Computed values

vacuum-separated ZrO2 (111) slab containing 6 cation layers and constructed from the monoclinic structure (space group P21/c), Al-doped in the top cation layer, 2 Al on Zr sites and 1 oxygen vacancy per 49 Å², unpassivated; one-shot HSE06 on r2SCAN+rVV10 orbitals and geometries (remark: not checked against measurements); Al solution energy referenced to α-Al2O3 and m-ZrO2 0.596 eV per Al
vacuum-separated HfO2 (001) slab containing 6 cation layers and constructed from the monoclinic structure (space group P21/c), 2×1 cell, bare, 1 Al on Hf sites and 1 F on O sites per 53 Å² cell, dopants in the second cation layer; r2SCAN+rVV10 (remark: not checked against measurements); dopant solution energy per Al atom, referenced to α-Al2O3 and HF consumed and monoclinic HfO2 and H2O released -0.070 eV per Al; change in vacuum-level discontinuity on dopant incorporation (surface near the dopants minus remote surface) 0.02 eV
free-standing (0001) film of 6 cation layers cut from hexagonal (P-3m1) La2O3, surface-doped with 1 Al for La per 53 Å² cell (outermost cation layer), 2×2, clean, cell for indices 3.9 × 3.9 × 6.1 Å; one-shot HSE06 on r2SCAN+rVV10 orbitals and geometries (remark: not checked against measurements; includes a lasting rearrangement of the host); solution energy (taking up corundum and giving off hexagonal La2O3) 0.618 eV per Al